[transition-state theory on rev-vdW-DF2//r²SCAN+rVV10 (no better than guessing on published processes)] clean Mo(110) vs. amorphous SiO₂ with 4.1 OH/nm², initial uptake of tricarbonyl(trimethylenemethane)ruthenium after the inhibitor pyridine (100 Pa; a layer with a one-molecule gap in each cell wherever it stays), 10 Pa precursor partial pressure (remark: this method missed its lab check on sticking probabilities; first steps on ideal surfaces, not a film's selectivity; one patch of a glass that a learned potential made; the limits are for a further step that takes 1 s or no time; the reference surface relaxed to a lower form; the slab has a lower form; this approach missed its lab check on selectivity; uptake on Mo(110) is rough): minimum log10 ratio of the uptake rate on Mo(110) to that on SiO₂ at 250 °C = -4.1, minimum log10 ratio of the uptake rate on Mo(110) to that on SiO₂ at 350 °C = -3.7, maximum log10 ratio of uptake rates, Mo(110) over SiO₂, at 250 °C (upper bound) = -1.7, maximum log10 ratio of uptake rates, Mo(110) over SiO₂, at 350 °C (upper bound) = 0.4